At the HSE06 level, triclinic TlGa9O10H10F20 in P-1, triclinic shows a theoretical band gap with SOC of 4.97 eV.
According to a learned potential, on slabs that it relaxed and DFT didn't, Ti4GeN3 in R-3m has an area-weighted surface energy of the Wulff shape (MLIP-relaxed slabs, no DFT relaxation) of 1.66 J/m², a Wulff area fraction of the main facet family from slabs relaxed with a machine-learning potential but not with DFT of 91 %, a flatness of the equilibrium crystal shape from slabs relaxed with a machine-learning potential rather than DFT of 1, a Wulff shape elongation (MLIP-relaxed slabs, no DFT relaxation) of 1.08 and a sphericity of the equilibrium crystal shape from slabs relaxed with a machine-learning potential rather than DFT of 0.83.
At the HSE06 level, Fr2PbO2 in P-1 shows a theoretical smallest valence-to-conduction band separation at the same k-point of 2.60 eV and a theoretical band gap with SOC of 2.59 eV.
At the r2SCAN+U level, Ni3GeV4O16 in P-1 shows a theoretical electronic band gap of 0.86 eV.
At the r2SCAN+rVV10 level, Zn2SI2 in P-3m1 shows a ρ of 4.79 g/cm³, an E_coh of 2.41 eV per atom and a DOS at E_F of 0.288 per eV per atom.
At the r²SCAN level, the orthorhombic HfCaO3(011) surface shows an ionisation energy of 6.04 eV.
According to HSE06, tetragonal VZr2LaO8 in I-42m, tetragonal has a theoretical smallest valence-to-conduction band separation at the same k-point of 4.06 eV.
According to r2SCAN+rVV10, without spin-orbit coupling, at 300 K, 6H-BN in P6_3mc, hexagonal has a DOS effective mass of electrons m_de of 1.63 m_0 and a hole DOS mass of 1.57 m_0.